First-principles data

elemental silicon-I, Sn_Si–Se_Si, most stable geometry for each charge state / HSE06 / ΔEf (q = +2, EF = E_VBM) at a hydrostatic volume change ΔV/V0 = -1.5%: 156 meV / ΔEf (q = +2, EF = E_VBM) at a hydrostatic volume change ΔV/V0 = +1.5%: -153 meV / formation energy relative to the unstrained crystal at -2% biaxial strain in the (001) plane, most stable orientation, defect charge +2, Fermi energy at the valence band edge: 441 meV / formation energy relative to the unstrained crystal at +2% biaxial strain in the (001) plane, most stable orientation, defect charge +2, Fermi energy at the valence band edge: 69 meV / formation energy at -1% strain under [110] uniaxial stress relative to the unstrained crystal, charge state +2, energetically most favourable orientation, Fermi level at the valence band maximum: 203 meV / formation energy at +1% strain under [110] uniaxial stress relative to the unstrained crystal, charge state +2, energetically most favourable orientation, Fermi level at the valence band maximum: 14 meV
rutile germanium(IV) oxide in P42/mnm, As_Ge–As_Ge, most stable geometry for each charge state / HSE06 (remark: not checked against measurements) / ΔEf (q = 0) at a hydrostatic volume change ΔV/V0 = -1.5%: 209 meV / ΔEf (q = 0) at a hydrostatic volume change ΔV/V0 = +1.5%: -204 meV / E_form(ε_biax = -2%) − E_form(ε_biax = 0), (001) plane, q = 0: 260 meV / E_form(ε_biax = +2%) − E_form(ε_biax = 0), (001) plane, q = 0: -220 meV / strain-induced shift in formation energy for charge state q = 0, uniaxial stress along [100], ε = -1%: 31 meV / strain-induced shift in formation energy for charge state q = 0, uniaxial stress along [100], ε = +1%: -35 meV
diamond (carbon), Ge_C–Be_C, most stable geometry for each charge state / HSE06 (remark: the pair may not be bound) / ΔEf (q = -2, EF = E_VBM) at a hydrostatic volume change ΔV/V0 = -1.5%: 632 meV / ΔEf (q = -2, EF = E_VBM) at a hydrostatic volume change ΔV/V0 = +1.5%: -623 meV / formation energy relative to the unstrained crystal at -2% biaxial strain in the (001) plane, most stable orientation, defect charge -2, Fermi energy at the valence band edge: 1195 meV / formation energy relative to the unstrained crystal at +2% biaxial strain in the (001) plane, most stable orientation, defect charge -2, Fermi energy at the valence band edge: -1966 meV / formation energy at -1% strain under [110] uniaxial stress relative to the unstrained crystal, charge state -2, energetically most favourable orientation, Fermi level at the valence band maximum: 249 meV / formation energy at +1% strain under [110] uniaxial stress relative to the unstrained crystal, charge state -2, energetically most favourable orientation, Fermi level at the valence band maximum: -502 meV
alpha-elemental tantalum, Sn_Ta / PBEsol (remark: this method missed its lab check) / formation energy relative to the unstrained crystal at -1.5% hydrostatic volume strain: 58 meV / formation energy relative to the unstrained crystal at +1.5% hydrostatic volume strain: -59 meV / E_f(ε) − E_f(0) for biaxial strain ε = -2% in the (110) plane: 65 meV / E_f(ε) − E_f(0) for biaxial strain ε = +2% in the (110) plane: -77 meV / ΔE^f (σ ∥ [100], ε = -1%): 8 meV / ΔE^f (σ ∥ [100], ε = +1%): -12 meV
rutile tin(IV) oxide, Ir_Sn, most stable geometry for each charge state / HSE06 (remark: the supercell may bias an open shell's anisotropy; not checked against measurements) / ΔEf (q = +1, EF = E_VBM) at a hydrostatic volume change ΔV/V0 = -1.5%: -102 meV / ΔEf (q = +1, EF = E_VBM) at a hydrostatic volume change ΔV/V0 = +1.5%: 97 meV / formation energy at -2% (001) biaxial strain relative to the unstrained crystal, charge state +1, Fermi level at the valence band maximum: -235 meV / formation energy at +2% (001) biaxial strain relative to the unstrained crystal, charge state +1, Fermi level at the valence band maximum: 194 meV / ΔE^f (q = +1, EF = Ev, σ ∥ [100], ε = -1%): -25 meV / ΔE^f (q = +1, EF = Ev, σ ∥ [100], ε = +1%): 20 meV
wurtzite beryllium monoxide in P63mc, V_Be–V_Be, most stable geometry for each charge state / HSE06 (remark: the spin is unsure; not checked against measurements) / ΔEf (q = -1, EF = E_VBM) at a hydrostatic volume change ΔV/V0 = -1.5%: 105 meV / ΔEf (q = -1, EF = E_VBM) at a hydrostatic volume change ΔV/V0 = +1.5%: -122 meV / formation energy at -2% (001) biaxial strain relative to the unstrained crystal, charge state -1, Fermi level at the valence band maximum: 163 meV / formation energy at +2% (001) biaxial strain relative to the unstrained crystal, charge state -1, Fermi level at the valence band maximum: -433 meV / formation energy at -1% strain under [100] uniaxial stress relative to the unstrained crystal, charge state -1, energetically most favourable orientation, Fermi level at the valence band maximum: 36 meV / formation energy at +1% strain under [100] uniaxial stress relative to the unstrained crystal, charge state -1, energetically most favourable orientation, Fermi level at the valence band maximum: -80 meV
wurtzite aluminium nitride, V_Al–Be_Al, most stable geometry for each charge state / HSE06 (remark: the spin is unsure; the pair may not be bound; not checked against measurements) / ΔEf (q = -2, EF = E_VBM) at a hydrostatic volume change ΔV/V0 = -1.5%: 12 meV / ΔEf (q = -2, EF = E_VBM) at a hydrostatic volume change ΔV/V0 = +1.5%: -32 meV / formation energy at -2% (001) biaxial strain relative to the unstrained crystal, charge state -2, Fermi level at the valence band maximum: 330 meV / formation energy at +2% (001) biaxial strain relative to the unstrained crystal, charge state -2, Fermi level at the valence band maximum: -533 meV / formation energy at -1% strain under [100] uniaxial stress relative to the unstrained crystal, charge state -2, energetically most favourable orientation, Fermi level at the valence band maximum: 67 meV / formation energy at +1% strain under [100] uniaxial stress relative to the unstrained crystal, charge state -2, energetically most favourable orientation, Fermi level at the valence band maximum: -108 meV
bixbyite In2O3 in Ia-3, Zr on In's site next to interstitial O, in its lowest form at each charge / HSE06 (remark: not checked against measurements) / ΔEf (q = +1, EF = E_VBM) at a hydrostatic volume change ΔV/V0 = -1.5%: 116 meV / ΔEf (q = +1, EF = E_VBM) at a hydrostatic volume change ΔV/V0 = +1.5%: -110 meV / formation energy relative to the unstrained crystal at -2% biaxial strain in the (001) plane, most stable orientation, defect charge +1, Fermi energy at the valence band edge: 142 meV / formation energy relative to the unstrained crystal at +2% biaxial strain in the (001) plane, most stable orientation, defect charge +1, Fermi energy at the valence band edge: -151 meV / formation energy at -1% strain under [110] uniaxial stress relative to the unstrained crystal, charge state +1, energetically most favourable orientation, Fermi level at the valence band maximum: 14 meV / formation energy at +1% strain under [110] uniaxial stress relative to the unstrained crystal, charge state +1, energetically most favourable orientation, Fermi level at the valence band maximum: -48 meV
rhombohedral lanthanum aluminium oxide in R-3c, Fe_Al, most stable geometry for each charge state / HSE06 (remark: rough, as the host's stress is far from linear; the supercell may bias an open shell's anisotropy; not checked against measurements) / ΔEf (q = 0) at a hydrostatic volume change ΔV/V0 = -1.5%: 128 meV / ΔEf (q = 0) at a hydrostatic volume change ΔV/V0 = +1.5%: -123 meV / E_form(ε_biax = +2%) − E_form(ε_biax = 0), (001) plane, q = 0: -279 meV / E_form(ε = -1%) − E_form(ε = 0), uniaxial σ ∥ [100], q = 0, lowest-energy orientation: 28 meV / E_form(ε = +1%) − E_form(ε = 0), uniaxial σ ∥ [100], q = 0, lowest-energy orientation: -36 meV
cubic Sc2O3 in Ia-3, Zr on Sc's site next to interstitial H, in its lowest form at each charge / HSE06 (remark: not checked against measurements) / ΔEf (q = 0) at a hydrostatic volume change ΔV/V0 = -1.5%: 69 meV / ΔEf (q = 0) at a hydrostatic volume change ΔV/V0 = +1.5%: -66 meV / E_f(ε) − E_f(0) for charge state q = 0, biaxial strain ε = -2% in the (001) plane, most favorable orientation: 115 meV / E_f(ε) − E_f(0) for charge state q = 0, biaxial strain ε = +2% in the (001) plane, most favorable orientation: -91 meV / E_form(ε = -1%) − E_form(ε = 0), uniaxial σ ∥ [110], q = 0, lowest-energy orientation: 5 meV / E_form(ε = +1%) − E_form(ε = 0), uniaxial σ ∥ [110], q = 0, lowest-energy orientation: -37 meV
zinc-blende cadmium(II) telluride, Cl_Te–As_Te, most stable geometry for each charge state / HSE06 (remark: not checked against measurements) / ΔEf (q = 0) at a hydrostatic volume change ΔV/V0 = -1.5%: -52 meV / ΔEf (q = 0) at a hydrostatic volume change ΔV/V0 = +1.5%: 43 meV / E_f(ε) − E_f(0) for charge state q = 0, biaxial strain ε = -2% in the (001) plane, most favorable orientation: -56 meV / E_f(ε) − E_f(0) for charge state q = 0, biaxial strain ε = +2% in the (001) plane, most favorable orientation: 30 meV / E_form(ε = -1%) − E_form(ε = 0), uniaxial σ ∥ [110], q = 0, lowest-energy orientation: -21 meV / E_form(ε = +1%) − E_form(ε = 0), uniaxial σ ∥ [110], q = 0, lowest-energy orientation: -2 meV
wurtzite ZnO in P63mc, Se on O's site, in its lowest form at each charge / HSE06 (remark: a charge isn't stable at this strain; not checked against measurements) / ΔEf (q = +1, EF = E_VBM) at a hydrostatic volume change ΔV/V0 = -1.5%: 238 meV / ΔEf (q = +1, EF = E_VBM) at a hydrostatic volume change ΔV/V0 = +1.5%: -232 meV / formation energy at +2% (001) biaxial strain relative to the unstrained crystal, charge state +1, Fermi level at the valence band maximum: -464 meV / formation energy at +1% strain under [100] uniaxial stress relative to the unstrained crystal, charge state +1, energetically most favourable orientation, Fermi level at the valence band maximum: -50 meV
alpha-aluminum(III) oxide, Si_Al–Ga_Al, most stable geometry for each charge state / HSE06 (remark: not checked against measurements) / ΔEf (q = +1, EF = E_VBM) at a hydrostatic volume change ΔV/V0 = -1.5%: 10 meV / ΔEf (q = +1, EF = E_VBM) at a hydrostatic volume change ΔV/V0 = +1.5%: -8 meV / formation energy at -2% (001) biaxial strain relative to the unstrained crystal, charge state +1, Fermi level at the valence band maximum: 83 meV / formation energy at +2% (001) biaxial strain relative to the unstrained crystal, charge state +1, Fermi level at the valence band maximum: 140 meV / formation energy at -1% strain under [100] uniaxial stress relative to the unstrained crystal, charge state +1, energetically most favourable orientation, Fermi level at the valence band maximum: 10 meV / formation energy at +1% strain under [100] uniaxial stress relative to the unstrained crystal, charge state +1, energetically most favourable orientation, Fermi level at the valence band maximum: 21 meV
calcium difluoride (CaF2) in Fm-3m, Na_Ca–Na_Ca, most stable geometry for each charge state / HSE06 (remark: the spin is unsure; the supercell may bias an open shell's anisotropy; not checked against measurements) / ΔEf (q = +1, EF = E_VBM) at a hydrostatic volume change ΔV/V0 = -1.5%: 60 meV / ΔEf (q = +1, EF = E_VBM) at a hydrostatic volume change ΔV/V0 = +1.5%: -72 meV / formation energy relative to the unstrained crystal at -2% biaxial strain in the (001) plane, most stable orientation, defect charge +1, Fermi energy at the valence band edge: -5 meV / formation energy relative to the unstrained crystal at +2% biaxial strain in the (001) plane, most stable orientation, defect charge +1, Fermi energy at the valence band edge: -300 meV / formation energy at -1% strain under [110] uniaxial stress relative to the unstrained crystal, charge state +1, energetically most favourable orientation, Fermi level at the valence band maximum: -1 meV / formation energy at +1% strain under [110] uniaxial stress relative to the unstrained crystal, charge state +1, energetically most favourable orientation, Fermi level at the valence band maximum: -48 meV
α-quartz silicon(IV) oxide, S_O–P_Si, most stable geometry for each charge state / HSE06 (remark: not checked against measurements) / ΔEf (q = +1, EF = E_VBM) at a hydrostatic volume change ΔV/V0 = -1.5%: 24 meV / ΔEf (q = +1, EF = E_VBM) at a hydrostatic volume change ΔV/V0 = +1.5%: -18 meV / formation energy at -2% (001) biaxial strain relative to the unstrained crystal, charge state +1, Fermi level at the valence band maximum: 63 meV / formation energy at +2% (001) biaxial strain relative to the unstrained crystal, charge state +1, Fermi level at the valence band maximum: -30 meV / formation energy at -1% strain under [100] uniaxial stress relative to the unstrained crystal, charge state +1, energetically most favourable orientation, Fermi level at the valence band maximum: -14 meV / formation energy at +1% strain under [100] uniaxial stress relative to the unstrained crystal, charge state +1, energetically most favourable orientation, Fermi level at the valence band maximum: -21 meV
zinc-blende GaAs in F-43m, S on As's site, in its lowest form at each charge / HSE06 / ΔEf (q = +1, EF = E_VBM) at a hydrostatic volume change ΔV/V0 = -1.5%: -14 meV / ΔEf (q = +1, EF = E_VBM) at a hydrostatic volume change ΔV/V0 = +1.5%: 13 meV / formation energy at -2% (001) biaxial strain relative to the unstrained crystal, charge state +1, Fermi level at the valence band maximum: 53 meV / formation energy at +2% (001) biaxial strain relative to the unstrained crystal, charge state +1, Fermi level at the valence band maximum: 154 meV / ΔE^f (q = +1, EF = Ev, σ ∥ [110], ε = -1%): 53 meV / ΔE^f (q = +1, EF = Ev, σ ∥ [110], ε = +1%): 38 meV
zinc-blende indium monophosphide, Mo_In, most stable geometry for each charge state / HSE06 (remark: the spin is unsure; a doubtful electronic state) / ΔEf (q = 0) at a hydrostatic volume change ΔV/V0 = -1.5%: -67 meV / ΔEf (q = 0) at a hydrostatic volume change ΔV/V0 = +1.5%: 65 meV / E_form(ε_biax = -2%) − E_form(ε_biax = 0), (001) plane, q = 0: -105 meV / E_form(ε_biax = +2%) − E_form(ε_biax = 0), (001) plane, q = 0: 69 meV / strain-induced shift in formation energy for charge state q = 0, uniaxial stress along [110], ε = -1%: -25 meV / strain-induced shift in formation energy for charge state q = 0, uniaxial stress along [110], ε = +1%: 24 meV
diamond-cubic germanium in Fd-3m, S_Ge–B_Ge, most stable geometry for each charge state / HSE06 / ΔEf (q = 0) at a hydrostatic volume change ΔV/V0 = -1.5%: -134 meV / ΔEf (q = 0) at a hydrostatic volume change ΔV/V0 = +1.5%: 125 meV / E_f(ε) − E_f(0) for charge state q = 0, biaxial strain ε = -2% in the (001) plane, most favorable orientation: -298 meV / E_f(ε) − E_f(0) for charge state q = 0, biaxial strain ε = +2% in the (001) plane, most favorable orientation: 135 meV / E_form(ε = -1%) − E_form(ε = 0), uniaxial σ ∥ [110], q = 0, lowest-energy orientation: -92 meV / E_form(ε = +1%) − E_form(ε = 0), uniaxial σ ∥ [110], q = 0, lowest-energy orientation: -11 meV
rock-salt ZrN in Fm-3m, Li on Zr's site / PBEsol (remark: not checked against measurements) / formation energy relative to the unstrained crystal at -1.5% hydrostatic volume strain: -85 meV / formation energy relative to the unstrained crystal at +1.5% hydrostatic volume strain: 74 meV / E_f(ε) − E_f(0) for biaxial strain ε = -2% in the (001) plane: -240 meV / E_f(ε) − E_f(0) for biaxial strain ε = +2% in the (001) plane: 107 meV / ΔE^f (σ ∥ [100], ε = -1%): -46 meV / ΔE^f (σ ∥ [100], ε = +1%): 28 meV